Simulation summary

formula, symmetry, case, theory, enthalpy of formation [eV atom⁻¹], experiment
InSnSb, Cm, no spin, r2SCAN+rVV10, -0.1, -
Nb2Fe, Imma, -, r²SCAN, 0.1, -
TiCu2, I4/mmm, -, r²SCAN, -0.1, -
VCrC, P4/nmm, -, r²SCAN, -0.3, -
W6Co6Si, R-3m, -, r²SCAN, -0.1, -
Ag2BeF6, P2/c, -, r²SCAN, -2.0, -
YCo3Si, Imma, -, r²SCAN, -0.3, -
PtTe, R-3m, -, r²SCAN, -0.2, -
HfOsTe, F-43m, -, r2SCAN+rVV10, -0.5, -
Y5B, R-3m, -, r²SCAN, -0.1, -
Ge2MoO7, P21/c, -, r2SCAN+rVV10, -1.9, -
AlSnTaO6, P2, -, r2SCAN+rVV10, -2.8, -
Li2NbN2F, P-3m1, -, HSE, -1.7, -
high-pressure monoclinic NbS3, -, -, r2SCAN+rVV10, -0.9, -
gahnite (ZnAl2O4), -, -, r²SCAN, -2.9, "formation enthalpy -493.6 kcal/mol, or -3.058 eV/atom (gahnite, 298 K)"
Er(OH)Se, C2/m, -, r2SCAN+rVV10, -2.2, -
Pd2O(SO4), I-42d, -, r2SCAN+rVV10, -0.9, -
Ir2WO7, P-1, -, r2SCAN+rVV10, -1.4, -
W3Fe7Si2, P3m1, -, r²SCAN, -0.1, -
Co5AlSi2, P4/mmm, -, GGA-PBEsol, -0.5, -
TiTaFe4SnGe, P4/mmm, -, r²SCAN, -0.1, -
Mn3Ir9B4, R3m, -, r²SCAN, -0.3, -
CuGa3O6, Ia-3, -, r²SCAN, -1.7, -
BiAl2O5, Pnnm, -, r2SCAN+rVV10, -2.5, -
SrPtAs2O5, C2/c, -, r2SCAN+rVV10, -1.8, -
TeSO, Pbca, -, r2SCAN+rVV10, -0.5, -
Mg2V3S5, C2/m, -, r²SCAN, -1.4, -
MnP-type FeAs, Pnma, -, r2SCAN+rVV10, -0.1, "formation enthalpy -43.51 kJ/mol, or -0.2255 eV/atom (westerveldite, 298.15 K)"
ScTaO3S, Pmmm, -, r2SCAN+rVV10, -2.8, -
Mg3SnP2Se2, Pmmm, -, r2SCAN+rVV10, -0.9, -
GaMo3N5, P21/m, -, r2SCAN+rVV10, -0.5, -
TiCO3, P-1, -, r2SCAN+U+rVV10, -2.4, -